Simulation summary

* 2H-WSe₂ (P6₃/mmc, No. 194), P–Mo defect pair (P_Se–Mo_W), 2H polytype, at the measured lattice, charge 0, Cs symmetry: r2SCAN interatomic distance d_P–W from the defect P, averaged over 2 adjacent W atoms 2.397 Å, net spin magnetic moment 1 Bohr magnetons